Hf2ZrS5Se (space group P3m1), Sb substituting for Se, 1 in 4 | LDA (remark: doubtful: the moment doesn't fit the electron count, so bands are partly filled on this k-mesh) | net spin magnetisation per cell: 0.556 μ_B | maximum local spin moment: 0.104 μ_B
ordered Al₀.₅Ga₀.₅N (space group P4̄m2, tetragonal), neutral gallium vacancy, 32-atom cell | PBEsol+D3 (remark: doubtful: the moment doesn't fit the electron count, so bands are partly filled on this k-mesh) | net spin magnetisation per cell: 0.500 μ_B | maximum local spin moment: 0.211 μ_B
ordered AlP₀.₅As₀.₅ (space group P3m1, trigonal), neutral aluminum vacancy (site 5 of 6), 48-atom cell | r²SCAN (remark: doubtful: the moment doesn't fit the electron count, so bands are partly filled on this k-mesh) | net spin magnetisation per cell: 1.378 μ_B | maximum local spin moment: 0.201 μ_B
ordered In₀.₅Ga₀.₅S (space group P6̄m2, hexagonal), substitutional cadmium on the indium site, 25% Cd | LDA (remark: doubtful) | net spin magnetisation per cell: 0.156 μ_B | maximum local spin moment: 0.033 μ_B
ordered Ga₀.₂₅Al₀.₇₅N (space group Pm, monoclinic), substitutional cadmium on the aluminum site (site 1 of 3), 1 in 12 | r²SCAN | net spin magnetisation per cell: 1 μ_B | maximum local spin moment: 0.402 μ_B
SiGe₂N₄ (space group P2₁/m, monoclinic), substitutional antimony on the silicon site, 1 in 4 | r²SCAN (remark: doubtful) | net spin magnetisation per cell: 0.500 μ_B | maximum local spin moment: 0.107 μ_B
NiCoV₂Si₂ (space group R3m, rhombohedral), neutral silicon vacancy (next to 3 Co and 1 Ni), 24-atom cell | LAK | net spin magnetisation per cell: 0.000 μ_B | maximum local spin moment: 0.002 μ_B
SnSi₂O₆ (space group C2, monoclinic), neutral tin vacancy, 36-atom cell | GGA-PBEsol | net spin magnetisation per cell: 4 μ_B | maximum local spin moment: 0.667 μ_B
Sb4S3Te3, Br substituting for Te (site 1 of 3) in a sheet, 1 in 6 | RPBE (remark: doubtful) | net spin magnetisation per cell: 0.311 μ_B | maximum local spin moment: 0.040 μ_B
CrLaAsS (space group P4/nmm, tetragonal), neutral chromium-on-arsenic antisite defect, 32-atom cell | HSE06 | net spin magnetisation per cell: 0.353 μ_B | maximum local spin moment: 3.366 μ_B
GaInPAs (space group Pmm2, orthorhombic), neutral arsenic vacancy, 32-atom cell | r²SCAN+D3(BJ)-ATM | net spin magnetisation per cell: 0.994 μ_B | maximum local spin moment: 0.069 μ_B
PtSnHfSe₆ (space group P3m1, trigonal), neutral hafnium vacancy, 36-atom cell | r²SCAN+D3(BJ) (remark: doubtful) | net spin magnetisation per cell: 0.223 μ_B | maximum local spin moment: 0.064 μ_B
ordered In₀.₅Al₀.₅As (space group P1, triclinic), neutral arsenic vacancy (site 1 of 6), 24-atom cell | GGA-PBEsol (remark: doubtful) | net spin magnetisation per cell: 0.051 μ_B | maximum local spin moment: 0.004 μ_B
ordered Sn₀.₁₂₅Si₀.₃₇₅Ge₀.₅ (space group Cm, monoclinic), neutral germanium vacancy (site 8 of 8), 48-atom cell | GGA-PBE (remark: doubtful) | net spin magnetisation per cell: 0.236 μ_B | maximum local spin moment: 0.012 μ_B
Al₃ScO₆ (space group R3, rhombohedral), neutral aluminum vacancy (site 3 of 3), 40-atom cell | r²SCAN+rVV10 | net spin magnetisation per cell: 3 μ_B | maximum local spin moment: 0.518 μ_B
Ga5AlP6 (space group P3m1), neutral P vacancy (site 5 of 6), 48-atom cell | GGA-PBEsol (remark: doubtful: the moment doesn't fit the electron count, so bands are partly filled on this k-mesh) | net spin magnetisation per cell: 0.520 μ_B | maximum local spin moment: 0.042 μ_B
MnFe2Al (space group I4/mmm), neutral O interstitial, 32-atom cell | GGA-PBEsol | net spin magnetisation per cell: 0.003 μ_B | maximum local spin moment: 2.063 μ_B
SrAuAs (space group Cmcm), Si substituting for As, under +3% of biaxial strain in the (10-10) plane (on the ordered crystal's own axes), 1 in 8 | PBEsol+D3(BJ) (remark: doubtful) | net spin magnetisation per cell: 0.128 μ_B | maximum local spin moment: 0.018 μ_B
SnSi₂CGe₂ (space group P3m1, trigonal), substitutional boron on the silicon site (next to 1 C), under -2% of biaxial strain in the (0001) plane (on the ordered crystal's own axes), 25% B | GGA-PBEsol (remark: doubtful) | net spin magnetisation per cell: 0.256 μ_B | maximum local spin moment: 0.021 μ_B
Al3GaO6 (space group R3), Hg substituting for Ga, 1 in 4 | PBEsol+D3(BJ) | net spin magnetisation per cell: 1 μ_B | maximum local spin moment: 0.164 μ_B
PbSn₃O₄, neutral tin vacancy (site 1 of 2) in a sheet, 32-atom cell | PBE+D3(BJ) | net spin magnetisation per cell: 2 μ_B | maximum local spin moment: 0.433 μ_B
TiSi3C4 (space group Pmm2), neutral Si vacancy (site 2 of 2), 32-atom cell | GGA-PBEsol (remark: doubtful) | net spin magnetisation per cell: 2 μ_B | maximum local spin moment: 0.215 μ_B
alpha-silicon nitride, substitutional germanium on the nitrogen site (site 2 of 4), 1 in 16 | PBE+D3(BJ) (remark: doubtful) | net spin magnetisation per cell: 0.499 μ_B | maximum local spin moment: 0.156 μ_B
KMgScN2 (space group P-4m2), Sb substituting for Mg, 1 in 8 | LDA (remark: doubtful) | net spin magnetisation per cell: 0.007 μ_B | maximum local spin moment: 0.001 μ_B
ordered Ge₁.₅Si₁.₅N₄ (space group R3, rhombohedral), neutral nitrogen vacancy (next to 1 Ge and 2 Si), 28-atom cell | LDA | net spin magnetisation per cell: 0.999 μ_B | maximum local spin moment: 0.177 μ_B
ordered In₀.₈Ga₀.₂P (space group Cm, monoclinic), neutral indium-on-phosphorus antisite defect (site 1 of 5), 30-atom cell | GGA-PBEsol (remark: doubtful) | net spin magnetisation per cell: 0.102 μ_B | maximum local spin moment: 0.006 μ_B
AlInPAs (space group P3m1, trigonal), neutral aluminum-on-phosphorus antisite defect (next to 3 Al and 1 In), 36-atom cell | GGA-PBEsol (remark: doubtful: the moment doesn't fit the electron count, so bands are partly filled on this k-mesh) | net spin magnetisation per cell: 1.555 μ_B | maximum local spin moment: 0.140 μ_B
GeSi2N4 (space group P21/m), neutral N vacancy (site 3 of 4), 28-atom cell | AM05 (remark: doubtful) | net spin magnetisation per cell: 0.458 μ_B | maximum local spin moment: 0.065 μ_B
InGa3S4 (space group P3m1), Si substituting for Ga (site 2 of 3), 1 in 12 | LDA (remark: doubtful) | net spin magnetisation per cell: 0.012 μ_B | maximum local spin moment: 0.002 μ_B
ferroelectric orthorhombic hafnium oxide, neutral hafnium vacancy, 24-atom cell | r²SCAN | net spin magnetisation per cell: 4 μ_B | maximum local spin moment: 0.766 μ_B
ordered Mg₀.₅Cd₀.₅Te (space group P3m1, trigonal), neutral magnesium vacancy, 36-atom cell | r²SCAN (remark: doubtful: the moment doesn't fit the electron count, so bands are partly filled on this k-mesh) | net spin magnetisation per cell: 1.496 μ_B | maximum local spin moment: 0.172 μ_B
Cs4AgAu3O4 (space group Fmm2), Co substituting for Au (site 1 of 2), 1 in 9 | r²SCAN | net spin magnetisation per cell: 2 μ_B | maximum local spin moment: 1.719 μ_B